## Cs$_2$TlCl$_3$ [Immm], under biaxial strain of +1.5% in the (001) plane, other dimensions fixed
HSE results
mean distance to the nearest neighbour: 3.390 Å
shortest distance from Cs to its first shell of neighbours: 3.457 Å
longest distance from Cs to its first shell of neighbours: 3.579 Å

## InGa5P3Sb3 [P3m1], -3% biaxial strain in the (11-20) plane, other dimensions held
r²SCAN results
mean distance to the nearest neighbour: 2.435 Å
shortest distance from Ga to its first shell of neighbours: 2.319 Å
longest distance from Ga to its first shell of neighbours: 2.595 Å

## SnS [Cmc21], -4.5% biaxial strain in the (001) plane, other dimensions held
r²SCAN+rVV10 results
mean distance to the nearest neighbour: 2.587 Å
shortest distance from S to its first shell of neighbours: 2.587 Å
longest distance from S to its first shell of neighbours: 2.621 Å

## Ga$_5$N$_2$P$_2$As [R3m], constrained to the Al$_5$N$_2$P$_2$As lattice
r²SCAN results
mean distance to the nearest neighbour: 2.130 Å
mean distance from the Ga site to its first shell of neighbours: 2.206 Å

## ordered AlP$_{0.5}$Sb$_{0.5}$ [C2/m], constrained to the Ga$_2$PSb lattice
GGA-PBEsol results
mean distance to the nearest neighbour: 2.623 Å
mean distance from the Al site to its 3 nearest neighbours: 2.535 Å

## Pt$_4$NbV$_3$ [I4/mmm], constrained to the Co$_4$NbV$_3$ lattice
r²SCAN results
mean distance to the nearest neighbour: 2.549 Å
mean distance from the Pt site to its 12 nearest neighbours: 2.575 Å

## MgZnSc$_4$O$_8$ [R3m], constrained to the MgZnGa$_4$O$_8$ lattice
r²SCAN results
mean distance to the nearest neighbour: 1.934 Å
mean distance from the Sc site to its first shell of neighbours: 2.003 Å

## TaCu$_2$Al$_3$ [P4/mmm], constrained to the TaCu$_2$Zn$_3$ lattice
r²SCAN results
mean distance to the nearest neighbour: 2.564 Å
mean distance from the Al site to its first shell of neighbours: 2.728 Å

## LaIr [R-3m], constrained to the LaCo lattice
r²SCAN results
mean distance to the nearest neighbour: 2.684 Å
mean distance from the Ir site to its 3 nearest neighbours: 2.602 Å

## MgPb$_2$SnS$_4$ [P2/m], uniaxially strained by +2.4% along [100], zero transverse strain
r²SCAN results
mean distance to the nearest neighbour: 2.830 Å
shortest distance from Mg to its first shell of neighbours: 2.746 Å
longest distance from Mg to its first shell of neighbours: 2.782 Å

## BaPdAlGa [R3m], constrained to the BaPdZnGa lattice
r²SCAN results
mean distance to the nearest neighbour: 2.743 Å
mean distance from the Al site to its 6 nearest neighbours: 2.684 Å

## Cd$_4$Pb$_2$SSe$_5$ [P3m1], constrained to the Cd$_4$Hg$_2$SSe$_5$ lattice
r²SCAN results
mean distance to the nearest neighbour: 2.633 Å
mean distance from the Pb site to its 4 nearest neighbours: 2.832 Å

## Cd$_3$Cu [Pmm2], constrained to the Ag$_3$Cu lattice
r²SCAN results
mean distance to the nearest neighbour: 2.775 Å
mean distance from the Cd site to its 12 nearest neighbours: 2.830 Å

## bismuth selenobromide (BiSeBr) [P2$_1$/m], under +3.38% shear between [010] and [100]
HSE06+D3 results
mean distance to the nearest neighbour: 2.887 Å
shortest distance from Br to its first shell of neighbours: 3.058 Å
longest distance from Br to its first shell of neighbours: 3.102 Å

## MnNi$_5$ [Cmmm], constrained to the TaNi$_5$ lattice
r²SCAN results
mean distance to the nearest neighbour: 2.497 Å
mean distance from the Mn site to its 12 nearest neighbours: 2.547 Å

## ZnHgTe2 [P3m1], +3% biaxial strain in the (11-20) plane, other dimensions held
r²SCAN results
mean distance to the nearest neighbour: 2.773 Å
shortest distance from Hg to its first shell of neighbours: 2.853 Å
longest distance from Hg to its first shell of neighbours: 2.897 Å

## magnesium niobate (MgNb$_2$O$_6$) [Amm2], constrained to the MgV$_2$O$_6$ lattice
HSE results
mean distance to the nearest neighbour: 1.832 Å
mean distance from the Nb site to its first shell of neighbours: 1.862 Å

## MnPt$_3$ [Pm-3m], constrained to the MnFe$_3$ lattice
r²SCAN results
mean distance to the nearest neighbour: 2.625 Å
mean distance from the Pt site to its 12 nearest neighbours: 2.625 Å

## YHfAu$_2$Ge$_2$ [P-3m1]
GGA-PBEsol results
remark: doubtful: the cells may differ in a second way, such as a distortion that only some of them made, so their differences needn't come from the stated change
mean distance to the nearest neighbour: 2.675 Å
lattice constant a: 4.329 Å
lattice constant c: 7.126 Å
mean distance from the Hf site to its 14 nearest neighbours: 3.080 Å

## Sr$_2$AlAsO$_6$ [Fm-3m], uniaxially strained by +2% along [111], zero transverse strain
r²SCAN results
mean distance to the nearest neighbour: 2.027 Å
shortest distance from Sr to its first shell of neighbours: 2.667 Å
longest distance from Sr to its first shell of neighbours: 2.710 Å

## Hf$_2$RhAu$_3$ [P4mm], uniaxially strained by +1% along [110], zero transverse strain
r²SCAN results
mean distance to the nearest neighbour: 2.821 Å
shortest distance from Au to its first shell of neighbours: 2.800 Å
longest distance from Au to its first shell of neighbours: 3.028 Å

## MoSnO4 [P213], +3% biaxial strain in the (001) plane, other dimensions held
r²SCAN results
mean distance to the nearest neighbour: 1.829 Å
shortest distance from O to its first shell of neighbours: 1.740 Å
longest distance from O to its first shell of neighbours: 1.781 Å

## Ba2Pb2As2O [I4/mmm], on the lattice of Ba2Ca2As2O
r²SCAN results
mean distance to the nearest neighbour: 2.750 Å
mean distance from the Pb site to its 2 nearest neighbours: 2.356 Å

## LaTi2Si2C [P4/mmm], on the lattice of LaV2Si2C
r²SCAN results
mean distance to the nearest neighbour: 2.265 Å
mean distance from the Ti site to its 2 nearest neighbours: 2.038 Å

## Sb3GaPAs3 [R3m], on the lattice of In3GaPAs3
GGA-PBEsol results
mean distance to the nearest neighbour: 2.670 Å
mean distance from the Sb site to its 4 nearest neighbours: 2.741 Å

## RbAgBr$_2$ [R-3m], constrained to the RbKBr$_2$ lattice
r²SCAN results
mean distance to the nearest neighbour: 3.280 Å
mean distance from the Ag site to its 6 nearest neighbours: 3.158 Å

## RuGa$_2$ [Fddd], under biaxial strain of +2% in the (100) plane, other dimensions fixed
r²SCAN results
mean distance to the nearest neighbour: 2.598 Å
shortest distance from Ru to its first shell of neighbours: 2.598 Å
longest distance from Ru to its first shell of neighbours: 2.762 Å

## cubic cadmium sulphide [F-43m], uniaxially strained by +1% along [001], zero transverse strain
r²SCAN results
mean distance to the nearest neighbour: 2.556 Å
shortest distance from Cd to its first shell of neighbours: 2.556 Å
longest distance from Cd to its first shell of neighbours: 2.556 Å

## Ta$_2$WCo [Fm-3m], constrained to the Ta$_2$WRu lattice
r²SCAN results
mean distance to the nearest neighbour: 2.762 Å
mean distance from the Co site to its 8 nearest neighbours: 2.762 Å

## RbK3Na2As2 [#156], -3% uniaxial strain along [11-20], other dimensions held
HSE results
mean distance to the nearest neighbour: 3.258 Å
shortest distance from As to its first shell of neighbours: 3.018 Å
longest distance from As to its first shell of neighbours: 3.113 Å

## Ca$_2$AuAs [Fm-3m], constrained to the Ca$_2$AuSb lattice
r²SCAN results
mean distance to the nearest neighbour: 3.243 Å
mean distance from the As site to its 8 nearest neighbours: 3.243 Å

## PbSi3 [P3m1], on the lattice of SnSi3
r²SCAN results
mean distance to the nearest neighbour: 2.408 Å
mean distance from the Pb site to its 4 nearest neighbours: 2.574 Å